Calculated properties

1. Sr2LaCoMnO7 [I4mm], neutral O vacancy (next to 1 Co), 48-atom cell: DFT-HSE06 (remark: doubtful: the run may have ended in a false, metastable or unconverged electronic or spin state) density of electronic states g(E) within roughly 0.4 eV on either side of the Fermi level 0.039 states/eV per atom, spin polarization near the Fermi level 98.09 %, net μ_spin per cell 16 Bohr magnetons, maximum local spin moment 2.987 Bohr magnetons